Calculated properties

- K₃Li₂CuS₃ (Pmmn, #59): r2SCAN meta-GGA magnetization M 0.00 μ_B/atom
- ordered Cs₀.₅Na₁.₅Se (R-3m, #166): r2SCAN meta-GGA magnetization M 0.00 μ_B/atom
- LiFe2F6 (P42/mnm): r2SCAN+rVV10 magnetization M 0.00 μ_B/atom
- Gd₆Co₂Sn (Immm, #71): DFT (PBE) magnetization M 4.80 μ_B/atom
- AuGaO₂ (P6₃/mmc, #194): HSE06 hybrid DFT magnetization M 0.00 μ_B/atom
- MgMnP₂O₆ (P312, #149): r2SCAN+U magnetization M 0.00 μ_B/atom
- TbNbO₄ (C2/m, #12): r2SCAN meta-GGA (remark: 4f moments left out) magnetization M 0.00 μ_B/atom
- RbAg₄Br₅ (I-4, #82): r2SCAN+rVV10 magnetization M 0.00 μ_B/atom
- CrB₂ (R-3m, #166): DFT (PBE) magnetization M 0.00 μ_B/atom
- LaRu₄B₄ (P4₂/nmc, #137): r2SCAN meta-GGA magnetization M 0.00 μ_B/atom
- Li2NiP (P63/mmc): r2SCAN meta-GGA (remark: the magnetic order is undecided) magnetization M 0.05 μ_B/atom
- TaNi₂Si₂ (I4/mmm, #139): r2SCAN meta-GGA magnetization M 0.00 μ_B/atom
- Be₄OF₆ (P6₃mc, #186): r2SCAN+rVV10 magnetization M 0.00 μ_B/atom
- Si2O3(SO4) (C2): HSE06 hybrid DFT magnetization M 0.00 μ_B/atom
- Ti5CuSb2 (I4/mcm): DFT (PBE) magnetization M 0.00 μ_B/atom
- Cs₂CoBr₄ (Pnma, #62): r2SCAN+U+rVV10 magnetization M 0.00 μ_B/atom
- cryolite-type Na₃ScCl₆: r2SCAN meta-GGA magnetization M 0.00 μ_B/atom
- zinc-blende MgSe: r2SCAN meta-GGA magnetization M 0.00 μ_B/atom
- Bi₅Cu₄S₁₀ (C2/m, #12): DFT (PBE) magnetization M 0.00 μ_B/atom
- Cs₃Ho₂F₉ (R3m, #160): r2SCAN meta-GGA (remark: 4f moments left out) magnetization M 0.00 μ_B/atom
- Sc₂CuAuSi₂ (P3m1, #156): r2SCAN meta-GGA magnetization M 0.00 μ_B/atom
- BaAu₂O₂ (I4₁/amd, #141): r2SCAN+rVV10 magnetization M 0.00 μ_B/atom
- Li₆O₃(O₂)₅ (Pm, #6): r2SCAN meta-GGA (remark: the magnetic order is undecided) magnetization M 0.32 μ_B/atom
- CrGe₂O₆ (P4₂/mnm, #136): DFT (PBE) magnetization M 0.22 μ_B/atom
- Li₂PtH₄ (P4/mmm, #123): DFT (PBEsol) magnetization M 0.00 μ_B/atom
- CuInSnSe₄ (I-4, #82): r2SCAN+rVV10 magnetization M 0.00 μ_B/atom
- Cs₄NiO₂Br₃ (P-1, #2): r2SCAN meta-GGA magnetization M 0.10 μ_B/atom
- NbS2Cl2 (C2/m): DFT (PBE) magnetization M 0.00 μ_B/atom
- Fe₃Cl₈ (P3₁21, #152): r2SCAN+U+rVV10 magnetization M 0.00 μ_B/atom
- LuScO₃ (Pnma, #62): DFT (PBE) magnetization M 0.00 μ_B/atom
- tetragonal LaVO4 (I41/amd): r2SCAN+U magnetization M 0.00 μ_B/atom
- Sr₂ScOsO₆ (P2₁/c, #14): r2SCAN+rVV10 magnetization M 0.00 μ_B/atom